## aqueous cleavage of the Hf-N bond of Hf(NH2)3-NHHf(NH2)3 (a cluster model of a nitrogen-rich nitride of Hf) by H2O2 (keeping its O-O bond), explicit solvation by 3 further H2O, 1 mol dm⁻³ etchant, mechanism in which the metal first coordinates the new ligand
r2SCAN-D4/SMD//B3LYP-D4 results
remark: this method missed its lab check; the change with temperature is unreliable; rough, as its top isn't a saddle; the metal has fewer neighbors than in many solids, so may react far more easily than its film; the metal may hold too few waters; ωB97M-V's barriers on metals are below measured ones; forms with a further bridge, which can be much lower, were left out
per-bond log10 TST rate (rate in s⁻¹) for 1 M etchant at T = 80 °C: 5.9

## S impurity in a Σ5(001) twist boundary of FCC Rh, substitutional at Rh site, 1.38 solute atoms/nm²
r2SCAN meta-GGA results
shortest S–Rh interatomic distance: 2.21 Å
net Bader charge of the S solute atom: -0.30 e
expansion normal to the boundary relative to the clean boundary: 0.00 Å

## amorphous SiOCN with 11 at.% H (Si₄₀O₄₀N₁₈C₁₀H₁₄ model), one HF molecule, at one cell's bottleneck, in a ring of 12 Si, 1 C, 5 N and 6 O atoms, centred 2.33 Å from the nearest atom of the undisturbed glass, closest contact H to H 1.78 Å
r2SCAN+rVV10 results
remark: not checked against measurements; the glass is a bond-switching model; for the intact gas, which may also react with the glass; one of the path's saddles is unconfirmed, so the barrier may be too low
energy barrier for permeation from the gas phase to the highest saddle point on the most favourable path through the glass: -0.22 eV
migration barrier from the lowest-energy site to the highest saddle point on the most favorable path through the glass: 0.60 eV
ZPE correction to the permeation barrier: 0.03 eV

## Cu in No. 225, Al–Al solute pair (both atoms on Cu lattice sites), separated by 4.39 Å, their lattice sites by 4.37 Å, 2 host atoms adjacent to both, 108-site supercell
r2SCAN meta-GGA results
remark: this method missed its lab check on indium's pairs in Cu and Ag; may not be converged with the k-mesh
E_b (positive if bound): -0.001 eV